{"compound": "Au3Ag3Al2 intermetallic", "space_group": "#189", "method": "optB88-vdW", "near-Fermi-level density of states (DOS, window half-width ≈ 0.2 eV) [states/eV per atom]": 0.232}
{"compound": "ordered In0.25Ga0.75P0.75Sb0.25", "space_group": "#156", "system": "at 1 GPa", "method": "r2SCAN", "calculated electronic band gap [eV]": 0.00}
{"compound": "Ag2BeGeTe3Se", "space_group": "#1", "system": "on the lattice of BeAg2SnTe3Se", "method": "r2SCAN", "remark": "without LO-TO splitting", "highest Γ-point phonon frequency [cm-1]": 411}
{"compound": "L10 VIr", "space_group": "P4/mmm", "system": "+1% biaxial strain in the (100) plane, other dimensions held", "method": "MACE-MPA-0 (machine-learned potential)", "remark": "without LO-TO splitting", "highest Γ-point phonon frequency [cm-1]": 197}